Calculated properties

Calculations on carbonyl sulfide (COS) in #160 (-1% biaxial strain in the (10-10) plane) with HSE06+D3 yield a length of lattice vector c of 5.825 Å, a mass density of 1.473 g/cm³, a mean nearest-neighbour distance of 1.290 Å, a shortest S nearest-neighbour distance of 1.546 Å and a d_max from S to its first coordination shell of 1.546 Å. When unstrained COS (F0_2, R3m) is measured, a = 6.21, c = 5.87 Å (below 135 K).
Calculations on ordered CrTa0.5Nb0.5C2 in #10 with DFT-LDA yield a magnetic moment of 0.37 μ_B/atom.
With r2SCAN+D3(BJ), we obtain for tantalum disulfide (TaS2) in #166 (-2% uniaxial strain along [0001]) a N(E) within ~0.2 eV of EF of 0.515 states/eV per atom, a strain-induced change in total energy of 1.516 meV atom⁻¹ and an applied uniaxial stress (σ > 0 for tension) of -1.191 GPa.
With DFT (PBEsol), we obtain for Pb3Cd2S5 in I4/mmm (-1.5% biaxial strain in the (100) plane) (remark: doubtful: the gap is so narrow that the bands may be inverted) an average electron effective mass of 0.21 mₑ.
With r2SCAN meta-GGA, we obtain for Co5Pt4Ni in P3m1 a N(E) within ~0.2 eV of EF of 0.812 states/eV per atom, a spin polarization near the Fermi level of -62.03 % and a largest atomic spin magnetic moment of 2.208 μ_B.
Calculations on Be2F3I in #8 (+1.5% uniaxial strain along [010]) with HSE06+D3 yield a d_max from Be to its first coordination shell of 1.572 Å and an average Poisson strain of -0.359 %.
With vdW-DF2, we obtain for Cs2NbO3F in #107 a heat of formation of -2.87 eV/atom.
Calculations on PbTaNO2 in #123 with DFT-LDA yield an elastic stiffness constant C33 of 422.8 GPa, an elastic stiffness constant C44 of 97.98 GPa, a Poisson's ratio (Voigt–Reuss–Hill average) of 0.279, a longitudinal sound velocity vl (polycrystalline) of 5.865 km s⁻¹, a speed of sound (shear waves, polycrystal) of 3.248 km s⁻¹ and a θD^el of 459.8 K.
Calculations on sodium chloride (NaCl) in #160 (+3% biaxial strain in the (11-20) plane) with r2SCAN meta-GGA yield an out-of-plane strain ε⊥ for the (11-20) orientation of -3.878 %.
With MVS, we obtain for iron carbide (Fe3C) in #167 a calculated E_gap of 0.00 eV. In the lab, Fe3C (Pnma) shows a band gap of 0 eV (a metal, no gap).
Calculations on Co4Al3Ni3 in #156 with r2SCAN meta-GGA yield a magnetic moment of 0.81 μ_B/atom.
Calculations on Ca5P8 in C2/m with r2SCAN meta-GGA yield an average electron effective mass of 0.49 mₑ.
With HSE06 hybrid DFT, we obtain for Hf2CAs in P63/mmc (+2% biaxial strain in the (0001) plane) a V/N of 16.2 A^3/atom.
Calculations on LaScAl2O6 in #164 (+1.5% uniaxial strain along [11-20]) with optB88-vdW yield a strain-induced change in total energy of 0.986 meV atom⁻¹ and an applied uniaxial stress (σ > 0 for tension) of 1.700 GPa.
With DFT (PBEsol), we obtain for Li7NbO6 in #146 (+1% biaxial strain in the (11-20) plane) a directional harmonic mean hole mass ⟨1/mh*⟩⁻¹ of 1.222 mₑ, a strain-induced change in total energy of 0.795 meV atom⁻¹ and a ⟨σ∥⟩ (tension positive) of 1.800 GPa.
Calculations on BaAgGa3 in #107 with PBEsol+SOC yield a N(E) within ~0.2 eV of EF of 0.421 states/eV per atom.
With N12, we obtain for Nb10Mo in #12 a calculated E_gap of 0.00 eV.
With HSE12, we obtain for PNO2Br6 in #12 a calculated minimum direct band gap of 1.535 eV and a directional harmonic mean hole mass ⟨1/mh*⟩⁻¹ of 1.312 mₑ.
Calculations on MgCoIrSn in #216 (+1.5% biaxial strain in the (110) plane) with revTPSS yield a N(E) within ~0.2 eV of EF of 0.428 states/eV per atom, a ⟨vF⟩ of 5.196 10⁵ m/s, a spin polarization near the Fermi level of 38.56 % and a largest atomic spin magnetic moment of 0.712 μ_B.
With HISS, we obtain for C2N2O6S2 in #15 (at 3 GPa) an average electron effective mass of 2.97 mₑ.
With DFT (PBEsol), we obtain for HfRhGa in #62 a mass density of 11.92 g/cm³, a mean nearest-neighbour distance of 2.587 Å, a cell parameter a of 6.397 Å, a lattice constant b of 4.150 Å, a length of lattice vector c of 7.370 Å and an average of the 16 shortest interatomic distances from the Hf site of 3.082 Å.
Calculations on Ti7Ni in #229 with r2SCAN meta-GGA yield a mass density of 5.103 g/cm³, a mean nearest-neighbour distance of 2.750 Å, a cell parameter a of 6.352 Å and an average of the 8 shortest interatomic distances from the Ti site of 2.750 Å.
Calculations on UAl3 in Pm-3m (+2.25% uniaxial strain along [001]) with SevenNet-0 (machine-learned potential) (remark: not the ground state; without LO-TO splitting) yield a highest optical phonon frequency at Γ of 241 cm-1.
Calculations on AgFeO2 in P63/mmc (spins parallel) with r2SCAN-L yield a magnetic moment of 0.25 μ_B/atom.